Se$_{2}$S (P1) was studied in r²SCAN+rVV10, where its energy above hull (E$_{hull}$) equals 56 meV per atom, its cohesive energy (E$_{coh}$) equals 2.77 eV atom⁻¹ and its density ρ equals 3.69 g cm⁻³.
Within r²SCAN+rVV10, Na$_{3}$Ac$_{2}$PuSe$_{6}$ (C2/m) is found to have an energy above hull (E$_{hull}$) of 7 meV per atom, a cohesive energy (E$_{coh}$) of 4.50 eV atom⁻¹, a density ρ of 5.96 g cm⁻³ and a formation energy with SOC of -1.905 eV atom⁻¹.
ScSbO$_{4}$ (P2$_{1}$/c) was studied in hybrid DFT (HSE06), where its computed VBM–CBM gap equals 4.09 eV.
BaAuH$_{2}$ (P2$_{1}$/c) was studied in hybrid DFT (HSE06), where its computed direct gap E$_{g}$^dir equals 2.27 eV, its computed band gap in the presence of spin-orbit coupling equals 1.70 eV and its computed minimum direct band gap with spin-orbit coupling equals 2.21 eV.
Within DFT (r2SCAN), SrZnOTe (Pnma) is found to have a n(Zn 3d) per atom summed over filled states of 9.9, a DOS-weighted average of E − E$_{VBM}$ over occupied Zn 3d states of -6.14 eV, a n(O 2p) per atom summed over filled states of 5.4, a DOS-weighted average of E − E$_{VBM}$ over occupied O 2p states of -2.75 eV, a n(Te 5s) per atom summed over filled states of 1.9 and a DOS-weighted average of E − E$_{VBM}$ over occupied Te 5s states of -10.33 eV.
KNaZn$_{2}$P$_{2}$ (P$\bar{3}$m1) was studied in DFT (r2SCAN), where its valence-band hole effective mass within the ab plane equals 0.31 mₑ and its hole effective mass along the c axis equals 7.5 mₑ.
cuprite Cu$_{2}$O was studied in DFT (r2SCAN), where its dE_g/dP equals 18.3 meV/GPa, its computed band-gap deformation potential dE_g/d ln V equals -2.33 eV, its computed logarithmic volume derivative of the minimum direct bandgap equals -2.33 eV and its bulk modulus −V(∂P/∂V) equals 127 GPa. As measured, it has a bulk modulus of 110 GPa (cuprite, 300 K, adiabatic).
Ge$_{4}$Te$_{3}$S (P2/c) was studied in r²SCAN + SOC, where its r2SCAN+SOC band gap equals 0.38 eV.